1. Ru4Co3 [R3, no. 146], pressurized to 10 GPa: DFT (LDA) electronic DOS in a window of about ±0.2 eV centered on the Fermi energy 1.289 states/eV per atom
2. PbSi2 [P3m1, no. 156], in the unit cell of SnSi2: DFT-r2SCAN electronic DOS in a window of about ±0.2 eV centered on the Fermi energy 0.068 states/eV per atom